{"formula": "conversion of adsorbed C2H5 and adsorbed oxygen into adsorbed C2H4 and adsorbed OH on Rh(211)", "xc": "non-spin-polarized r2SCAN+rVV10//rev-vdW-DF2 in VASP", "remark": "the same calculation in rev-vdW-DF2 missed its lab check; these minima needn't be the lowest", "forward Eb with the local minimum just ahead of the TS on the path as initial state [eV]": 0.864, "reverse reaction barrier, Eb,rev, from the minimum reached by downhill relaxation from the TS to the product side [eV]": 1.015}
{"formula": "the reaction CH3I* → CH3* + I* on Ir(111)", "xc": "non-spin-polarized r2SCAN+rVV10//rev-vdW-DF2 in VASP", "remark": "the same calculation in rev-vdW-DF2 missed its lab check; these minima needn't be the lowest", "forward Eb with the local minimum just ahead of the TS on the path as initial state [eV]": 0.488, "reverse reaction barrier, Eb,rev, from the minimum reached by downhill relaxation from the TS to the product side [eV]": 1.990}
{"formula": "reaction cyclo[CH(SiCl3)CHCHCHCH]* → cyclo[CH(SiCl2)CHCHCHCH]* + Cl* on C54-TiSi2(111)", "xc": "non-spin-polarized r2SCAN+rVV10//rev-vdW-DF2", "remark": "the same calculation in rev-vdW-DF2 missed its lab check; these minima needn't be the lowest", "forward Eb with the local minimum just ahead of the TS on the path as initial state [eV]": 0.998, "reverse reaction barrier, Eb,rev, from the minimum reached by downhill relaxation from the TS to the product side [eV]": 1.074}
{"formula": "the reaction ScBr3* → ScBr2* + Br* on Al3Sc(111)", "xc": "non-spin-polarized r2SCAN+rVV10//rev-vdW-DF2 in VASP", "remark": "the same calculation in rev-vdW-DF2 missed its lab check; these minima needn't be the lowest", "forward Eb with the local minimum just ahead of the TS on the path as initial state [eV]": 0.823, "reverse reaction barrier, Eb,rev, from the minimum reached by downhill relaxation from the TS to the product side [eV]": 0.101}
{"formula": "reaction MoCl4* + Si* → MoCl3* + SiCl* on tetragonal MoSi2(112)", "xc": "non-spin-polarized r2SCAN+rVV10//rev-vdW-DF2", "remark": "the same calculation in rev-vdW-DF2 missed its lab check; these minima needn't be the lowest", "forward Eb with the local minimum just ahead of the TS on the path as initial state [eV]": 0.787, "reverse reaction barrier, Eb,rev, from the minimum reached by downhill relaxation from the TS to the product side [eV]": 0.544}
{"formula": "the reaction CCCC* → CCC* + C* on NiSi(111)", "xc": "non-spin-polarized r2SCAN+rVV10//rev-vdW-DF2", "remark": "the same calculation in rev-vdW-DF2 missed its lab check; these minima needn't be the lowest", "forward Eb with the local minimum just ahead of the TS on the path as initial state [eV]": 0.773, "reverse reaction barrier, Eb,rev, from the minimum reached by downhill relaxation from the TS to the product side [eV]": -0.009}
{"formula": "reaction AlH2(acac)* → AlH(acac)* + H* on θ-CuAl2(001)", "case": "acac: acetylacetonate", "xc": "non-spin-polarized r2SCAN+rVV10//rev-vdW-DF2 in VASP", "remark": "the same calculation in rev-vdW-DF2 missed its lab check; these minima needn't be the lowest", "forward Eb with the local minimum just ahead of the TS on the path as initial state [eV]": 0.537, "reverse reaction barrier, Eb,rev, from the minimum reached by downhill relaxation from the TS to the product side [eV]": 0.060}
{"formula": "CHNH2* → NH2* + CH* on Ru(0001)", "xc": "non-spin-polarized r2SCAN+rVV10//rev-vdW-DF2", "remark": "the same calculation in rev-vdW-DF2 missed its lab check; these minima needn't be the lowest", "forward Eb with the local minimum just ahead of the TS on the path as initial state [eV]": 0.880, "reverse reaction barrier, Eb,rev, from the minimum reached by downhill relaxation from the TS to the product side [eV]": 1.787}
{"formula": "reaction Ni(tmeda)* → Ni* + tmeda* on δ-Ni2Si(100)", "case": "tmeda: tetramethylethylenediamine", "xc": "non-spin-polarized r2SCAN+rVV10//rev-vdW-DF2", "remark": "the same calculation in rev-vdW-DF2 missed its lab check; these minima needn't be the lowest", "forward Eb with the local minimum just ahead of the TS on the path as initial state [eV]": 1.013, "reverse reaction barrier, Eb,rev, from the minimum reached by downhill relaxation from the TS to the product side [eV]": 0.889}
{"formula": "Ta(CH3O)2_ad → Ta(CH3O)_ad + CH3O_ad step on the Al3Ta(110) slab", "xc": "non-spin-polarized r2SCAN+rVV10//rev-vdW-DF2 in VASP", "remark": "the same calculation in rev-vdW-DF2 missed its lab check; these minima needn't be the lowest", "forward Eb with the local minimum just ahead of the TS on the path as initial state [eV]": 0.075, "reverse reaction barrier, Eb,rev, from the minimum reached by downhill relaxation from the TS to the product side [eV]": 0.112}
{"formula": "reaction AlH3(N(CH3)3)* → AlH2(N(CH3)3)* + H* on IrAl(110)", "xc": "non-spin-polarized r2SCAN+rVV10//rev-vdW-DF2", "remark": "the same calculation in rev-vdW-DF2 missed its lab check; these minima needn't be the lowest", "forward Eb with the local minimum just ahead of the TS on the path as initial state [eV]": 0.179, "reverse reaction barrier, Eb,rev, from the minimum reached by downhill relaxation from the TS to the product side [eV]": 0.012}
{"formula": "CH3CH2C(O)CHCHCHCH(ads) → CH3CH2C(O)CHCHCCH(ads) + H(ads) on the Mo(110) surface", "xc": "non-spin-polarized r2SCAN+rVV10//rev-vdW-DF2", "remark": "the same calculation in rev-vdW-DF2 missed its lab check; these minima needn't be the lowest", "forward Eb with the local minimum just ahead of the TS on the path as initial state [eV]": 0.080, "reverse reaction barrier, Eb,rev, from the minimum reached by downhill relaxation from the TS to the product side [eV]": 1.109}
{"formula": "reaction Ti(Cp)* → Ti(cyclo[CCHCHCHCH])* + H* on γ-TiAl(110)", "xc": "non-spin-polarized r2SCAN+rVV10//rev-vdW-DF2", "remark": "the same calculation in rev-vdW-DF2 missed its lab check; these minima needn't be the lowest", "forward Eb with the local minimum just ahead of the TS on the path as initial state [eV]": 1.765, "reverse reaction barrier, Eb,rev, from the minimum reached by downhill relaxation from the TS to the product side [eV]": 0.678}
{"formula": "reaction HI* + O* → OH* + I* on TaSi2(10-12)", "xc": "non-spin-polarized r2SCAN+rVV10//rev-vdW-DF2 in VASP", "remark": "the same calculation in rev-vdW-DF2 missed its lab check; these minima needn't be the lowest", "forward Eb with the local minimum just ahead of the TS on the path as initial state [eV]": 0.083, "reverse reaction barrier, Eb,rev, from the minimum reached by downhill relaxation from the TS to the product side [eV]": 0.441}
{"formula": "CNH* → CN* + H* on the (010) surface of ScSi", "xc": "non-spin-polarized r2SCAN+rVV10//rev-vdW-DF2 in VASP", "remark": "the same calculation in rev-vdW-DF2 missed its lab check; these minima needn't be the lowest", "forward Eb with the local minimum just ahead of the TS on the path as initial state [eV]": 0.139, "reverse reaction barrier, Eb,rev, from the minimum reached by downhill relaxation from the TS to the product side [eV]": 1.603}
{"formula": "reaction CHNH2* → CHNH* + H* on β-Mo2N(001)", "xc": "non-spin-polarized r2SCAN+rVV10//rev-vdW-DF2 in VASP", "remark": "the same calculation in rev-vdW-DF2 missed its lab check; these minima needn't be the lowest", "forward Eb with the local minimum just ahead of the TS on the path as initial state [eV]": 0.799, "reverse reaction barrier, Eb,rev, from the minimum reached by downhill relaxation from the TS to the product side [eV]": 1.337}